c-O2Zr was studied in r2SCAN meta-GGA, where its formation energy from the elements equals -3.69 eV atom⁻¹. Measurements on O2Zr (baddeleyite, P21/c) find a formation enthalpy of -1100.6 kJ/mol.
Within PBEsol+DMFT at 600 K with a fixed double counting, paramagnetic, tetragonal OPtTi3 (I4/mcm) is found to have a PM-state E_gap (DMFT) of 0.0 eV, a m*/m_band (DMFT) of 1.3, a Sommerfeld coefficient γ per formula unit from DMFT of 17.0 mJ/(mol K²), a maximum DMFT instantaneous local moment √⟨m_z²⟩ of 1.60 μB and a largest screened local moment along one axis from paramagnetic DMFT of 0.3 μB.
monoclinic CeO7U2 (Cm) was studied in r²SCAN+U, where its calculated electronic band gap equals 1.00 eV.
orthorhombic AlCsF6Mg (Imma) was studied in r2SCAN meta-GGA, where its volume equals 14.1 A^3/atom.
Within r2SCAN meta-GGA, tetragonal AgO4Re (I4_1/amd) is found to have a D_calc of 6.26 g/cm3, an energy relative to competing phases of 44 meV per atom and a cohesive energy E_c of 5.00 eV atom⁻¹. When AgO4Re (I41/a) is measured, the density is 6.96 g/cm³.
Within r2SCAN meta-GGA, orthorhombic C2MoU (Pnma) is found to have a D_calc of 11.72 g/cm3, an energy relative to competing phases of -113 meV per atom, a cohesive energy E_c of 6.96 eV atom⁻¹ and a DOS at the Fermi level of 0.61 per eV per atom.
Within HSE06 hybrid DFT, rhombohedral BaF6Hf (R-3) is found to have a calculated E_g^dir of 9.45 eV, a D_calc of 5.75 g/cm3 and an energy relative to competing phases of 17 meV per atom.
FeTiSiO5 (C2/c) was studied in r²SCAN+U, where its maximum atomic magnetic moment μ_max equals 3.52 μB, its μ_0M equals 0.00 T and its energetic preference for ferromagnetism over the lowest-lying alternative ordering equals -7 meV per magnetic atom.
Within GGA-PBE, tetragonal PrScSi (I4/mmm) is found to have a K_0 of 67 GPa.
Within r²SCAN+rVV10, monoclinic AsSSbTe (P2_1/m) is found to have a volume of 27.7 A^3/atom.
tetragonal Cl2Cs2I2Sr (I4/mmm) was studied in an optimally tuned hybrid (PBE-based), where its tuned short-range Fock exchange fraction α equals 54.1 % and its spread Ω of the Wannier function used in the optimal tuning equals 2.66 Å².
Within GGA-PBE, tetragonal MnNbO4 (I4_1md) is found to have a calculated electronic band gap of 0.93 eV.
Mn(OH)2 (P212121) was studied in r²SCAN+rVV10, where its magnetization M equals 0.00 μB per atom.
Within r²SCAN+rVV10, orthorhombic CaHg2Sb (Cmcm) is found to have a D_calc of 9.19 g/cm3, an energy relative to competing phases of 67 meV per atom, a cohesive energy E_c of 2.12 eV atom⁻¹ and a DOS at the Fermi level of 0.29 per eV per atom.
cubic HTi (Fm-3m) (compare: structure) was studied in BEEF-vdW against the same structure, where its BEEF-vdW energy relative to the lower-energy structure reported in its trial equals 46 meV per atom.
Cs4PdPb4 (P42/n) was studied in r2SCAN meta-GGA, where its volume equals 45.7 A^3/atom.
Within GGA-PBE, orthorhombic H7NaNb2 (Cmcm) is found to have a volume of 8.2 A^3/atom.
Within r2SCAN meta-GGA, cubic Ir2MnTi (Fm-3m) is found to have a maximum atomic magnetic moment μ_max of 3.94 μB, a μ_0M of 0.99 T, an abs((N_↑ − N_↓)/(N_↑ + N_↓)) at E_F of 19 % and an energetic preference for ferromagnetism over the lowest-lying alternative ordering of 64 meV per magnetic atom.
ZrCo6Ge6 (P6/mmm) was studied in GGA-PBE, where its D_calc equals 8.47 g/cm3, its energy relative to competing phases equals 16 meV per atom, its cohesive energy E_c equals 4.84 eV atom⁻¹ and its DOS at the Fermi level equals 0.56 per eV per atom. In experiments on it, the density is 8.45 g/cm³.
Within GGA-PBE, Cs2In3I11 (C2) is found to have a D_calc of 1.85 g/cm3 and a cohesive energy E_c of 2.23 eV atom⁻¹.
trigonal Li5P3Zn2 (P3m1) was studied in LAK, where its formation energy from the elements equals -0.68 eV atom⁻¹.
Al(OH)F2 (C2/c) was studied in HSE06 hybrid DFT, where its calculated electronic band gap equals 7.77 eV.
monoclinic FeNa4O4 (C2/c) (double counting: following, kelvin: 600) was studied in PBEsol+DMFT at 600 K, paramagnetic, where its PM-state E_gap (DMFT) equals 0.7 eV, its largest screened local moment along one axis from paramagnetic DMFT equals 3.7 μB and its maximum DMFT instantaneous local moment √⟨m_z²⟩ equals 3.86 μB.
Pb2FeRuO6 (R3) was studied in r²SCAN+rVV10, where its D_calc equals 9.10 g/cm3, its energy relative to competing phases equals 29 meV per atom and its cohesive energy E_c equals 4.86 eV atom⁻¹.